First-principles data

| Formula | Symmetry | System | Theory | Remark | Result |
|---|---|---|---|---|---|
| CoCu₂O₂Se₂Sr₂ | I4/mmm, no. 139 | - | HSE | - | calculated E_g 2.32 eV |
| (1 0 1)-oriented Mg₃Ni₂Tb₂ surface | Cmmm, no. 65 | treated as non-magnetic | r²SCAN | - | surface energy 1.00 J/m² |
| B₂MgO₅Sr | P2₁/c, no. 14 | - | r²SCAN | - | average volume per atom 11.2 Å3/atom |
| TaCoNi2 | Amm2 | - | r²SCAN | - | density 12.50 g/cm³; energy above the convex hull of competing phases 12 meV per atom; atomization energy per atom 5.72 eV/atom; DOS(E_F) 0.21 per eV per atom |
| Y3Mg2Os | Cmmm | - | the bands' velocities (r2SCAN, with PBEsol's spin-orbit correction) | - | ħω_p (r2SCAN, incl. any SOC correction) 2.32 eV |
| MnSnTe₄Tl₂ | I4̄2m, no. 121 | - | derived from Berry phases for the Born charges (r2SCAN+rVV10) | - | mean Born effective charge Z* of tin 2.86 e |
| (1 1 0)-oriented BaGa₂Rh₂ surface | Fddd, no. 70 | - | r²SCAN | - | surface energy 1.05 J/m² |
| Mg₅S₄Se | I4/mmm, no. 139 | temperature: 300 | Boltzmann equation in PET-MAD, on a structure that the potential relaxed and DFT didn't | - | mean LTC at room temperature (phonon Boltzmann equation, machine-learned force field) 7.46 W/m-K; maximum directional lattice thermal conductivity κ_lat at room temperature (BTE with MLIP force constants) 8.18 W/m-K; κ_L along the lowest-κ direction at room temperature (MLIP, BTE) 6.01 W/m-K; max-to-min anisotropy ratio of the phonon thermal conductivity at room temperature from BTE calculations with a machine-learned force field 1.36; average lattice thermal conductivity without isotope scattering at room temperature from the Boltzmann transport equation with a machine-learned interatomic potential 7.64 W/m-K; mode-averaged relative phonon linewidth ⟨Γ/ω⟩ (MLFF + BTE, 300 K) 2.27 % |
| Al₂GeN₄Zn | I4̄2m, no. 121 | - | an optimally tuned hybrid (PBE-based, with a spin-orbit correction) | - | min. direct gap minus E_g (optimally tuned hybrid DFT) 0.00 eV |
| HfO₆Si₂ | C2/c, no. 15 | wavelength: 248, thickness: 2000, diameter: 80, bias: 5, gap: HSE06, bands: semilocal, hole mobility: 29 | a photodiode's simulation (drift-diffusion from r2SCAN and HSE06, with an input set by hand) | with an input set by hand | QE at 248 nm 0.00 %; bandwidth × quantum efficiency 0.00 GHz |
| GeSc₆Te₅ | C2/m, no. 12 | - | r2SCAN+rVV10, for the best-conducting or the mean polarisation | above a zero of ε1 at 1.26 eV that is too damped to count | lowest plasmon resonance energy (max-conductivity or avg. polarization) 16.62 eV |
| (011̄8)-oriented GeSc₃Te₂ surface | R3̄m, no. 166 | - | r²SCAN | - | WF 3.62 eV |
| CLa₂ | R3̄m, no. 166 | - | r²SCAN | - | density 5.68 g/cm³; energy above the convex hull of competing phases -32 meV per atom; atomization energy per atom 5.38 eV/atom; DOS(E_F) 0.62 per eV per atom |
| Al₃IrSc₃Si₂ | P6̄2m, no. 189 | - | Meep, on r2SCAN | - | photomask dense-line image contrast 92.9 %; two-pitch best-focus delta of the mask 7.7 nm |
| magnesium tellurite | R3̄, no. 148 | - | r²SCAN | - | shear elastic modulus 19 GPa; Young's modulus E 50 GPa |
| ErBiCl6 | Amm2 | - | r2SCAN+rVV10 | - | density 5.09 g/cm³; energy above the convex hull of competing phases 5 meV per atom |
| Cu₈Li | P1̄, no. 2 | - | r2SCAN+rVV10 | - | total magnetic moment per atom 0.00 μB/atom |
| CuNb₅Sn₃ | P6₃/mcm, no. 193 | - | r2SCAN, Reuss's bound at 300 K | - | bulk modulus in the Reuss approximation at room temperature from the r2SCAN meta-GGA 159.1 GPa |
| GeK₂P₂ | Ibam, no. 72 | - | r2SCAN+rVV10 | - | shear elastic modulus 13 GPa; Young's modulus E 33 GPa |
| MgCd2Te3 | Imm2 | (132) surface | r2SCAN+rVV10 | - | surface energy 0.41 J/m² |
| Hf2Te | C2/m | - | r2SCAN+rVV10 | - | average volume per atom 23.7 Å3/atom |
| Ga₄HgSb₄Te | Cm, no. 8 | - | r2SCAN+rVV10 | - | density 6.13 g/cm³; energy above the convex hull of competing phases 14 meV per atom; atomization energy per atom 2.83 eV/atom |
| AlCu₂InS₂Se₂ | P1, no. 1 | - | Boltzmann equation in r2SCAN+rVV10 | - | ratio of coherence conductivity κ_c to total lattice thermal conductivity κ_L at room temperature (BTE with the r2SCAN functional) 1.56 %; lattice thermal conductivity anisotropy ratio κ_max/κ_min at room temperature (BTE, r2SCAN) 1.07; lattice contribution to the thermal conductivity along the least conducting axis at room temperature, calculated by solving the BTE with the r²SCAN functional 5.22 W/m-K; mean phonon Γ/ω at room temperature (r2SCAN BTE) 2.61 %; lattice thermal conductivity (κ_xx + κ_yy + κ_zz)/3 at room temperature (r2SCAN, BTE) 5.38 W/m-K |
| Sb₈Se₃ | R3̄m, no. 166 | - | r2SCAN+rVV10 | - | compression modulus 38 GPa |
| NbTi₂Zn | I4/mmm, no. 139 | - | r2SCAN+rVV10 | the magnetic order is undecided | total magnetic moment per atom 0.00 μB/atom |
| barium metaantimonate | P3̄1m, no. 162 | - | HSE | - | calculated E_g (direct) 4.94 eV |
| Dy₃Ga₄Sm₂ | P2₁/c, no. 14 | - | isotropic Eliashberg theory in r2SCAN | - | isotropic Migdal–Eliashberg critical temperature 0.9 K |
| NaO₈Ta₃ | P2₁/c, no. 14 | - | HSE | - | calculated E_g (direct) 5.28 eV; calculated E_g^SOC 5.16 eV; density 7.91 g/cm³; energy above the convex hull of competing phases 4 meV per atom |
| AlGe₃Y₂ | Pnma, no. 62 | - | anisotropic Eliashberg theory in r2SCAN | - | T_c (anisotropic Eliashberg, r2SCAN, any SOC correction included) 4.3 K |
| Gd2TiO5 | Pnma | - | r²SCAN | without LO-TO splitting | highest Γ-point phonon frequency 852 cm^-1 |
| Li₂O₉W₂Zn₂ | P3̄c1, no. 165 | - | r2SCAN+rVV10 | - | compression modulus 108 GPa |
| Cu₆NiZn₁₂ | R3̄, no. 148 | - | r2SCAN+rVV10 | - | hyperbolic bandwidth 0.00 eV; chroma in the L*a*b* color space 4; lightness L* 87; redness (a*) -2; b* (yellowness/blueness) 4; smallest principal plasma frequency ħω_p 5.70 eV |